crystal & space group & system & method & defect formation energy [eV] \\
\hline
Ga2AlP2Sb & Imm2 & neutral Ga vacancy (next to 4 P), under -2.25% of biaxial strain in the (001) plane ({001} on the underlying tetragonal axes), 30-atom cell, from the pure elements & PBEsol & 3.10 \\